Simulation summary

When the (110) chalcopyrite CdGeAs2 surface (16.8 Å thick) is calculated with DFT (PBE), the conduction band minimum below the vacuum level is 4.39 eV. When an atomically thin sheet of Si4H is calculated with DFT (PBE), the VBM depth below vacuum is 4.71 eV.